Calculated properties

tetragonal Zn$_{2}$AgPd$_{9}$ [P4/mmm, #123], neutral antisite Ag on the Pd sublattice ($\mathrm{Ag_{Pd}}$) (site 2 of 4), 48-atom cell by r²SCAN -> density of states within about 0.4 eV of the Fermi level 0.795 states/eV per atom
L10 CoPt [P4/mmm], Si substituting for Co, 1 in 16 by HISS -> density of states within about 0.4 eV of the Fermi level 0.292 states/eV per atom, spin polarisation near the Fermi level -30.37 %, largest spin moment on one atom 2.481 μB